Simulation summary

Formula	Case	Method	Remark	Result
cleavage of the Si–Si bond in the Si cluster model SiH(SiH$_3$)$_2$-SiH$_3$ by aqueous HF$_2$⁻	1 extra explicit H2O, 1 M etchant, associative mechanism	PBE0-D3(BJ)/SMD//B3LYP-D4	this method missed its lab check; in ωB97M-V/SMD it lies below a neighboring minimum, so is no barrier from that side; with so few waters the separated reactants lie too high, so the etchant seems too reactive	Gibbs energy of the third transition state relative to the separated reactants (H transfer, 25 °C) 106.7 kJ/mol
the aqueous cleavage of the Ge-O bond of Ge(OH)3-OGe(OH)3 (a cluster model of GeO2) by H3PO4	6 further explicit waters, etchant at 1 mol/L, associative path	LC-ωPBE-D3(BJ)/SMD//B3LYP-D4	this method missed its lab check; no saddle was found, so a constrained structure stands in for it	Gibbs energy of the third transition state relative to the separated reactants (Ge-O breaks, 25 °C) 33.7 kJ/mol
neutral Si–O bond hydrolysis in Si(OSiH$_3$)(OH)$_2$–OSiH$_3$ (SiO$_2$ cluster model) in water	microsolvated by 4 additional waters, in pure water, associative channel	r2SCAN-D4/SMD//B3LYP-D4	this method missed its lab check; in ωB97M-V/SMD it lies below a neighboring minimum, so is no barrier from that side	Gibbs energy of the third transition state relative to the separated reactants (H transfer, 25 °C) 62.8 kJ/mol